compound  symmetry  system  functional  remark  result
MoGeO4  Cmmm  (010) surface, 10.1 Å film  r2SCAN  not the ground state  D(E) averaged from about 0.2 eV below to about 0.2 eV above E_F 0.252 states/eV per atom; spin polarization near E_F 80.74 %; highest spin magnetic moment among all atomic sites 1.365 μB
nickel monoaluminide  -  (110) thin film, roughly 8 Å in thickness, outermost Al sites occupied by Pt  PBEsol  -  D(E) averaged from about 0.2 eV below to about 0.2 eV above E_F 0.796 states/eV per atom
B27 titanium monosilicide(001) surface  -  5.0 Å thick  vdW-DF-C09  -  D(E) averaged from about 0.2 eV below to about 0.2 eV above E_F 1.220 states/eV per atom
fcc copper(001) surface  -  7.1 Å thick  PBE  -  D(E) averaged from about 0.2 eV below to about 0.2 eV above E_F 0.363 states/eV per atom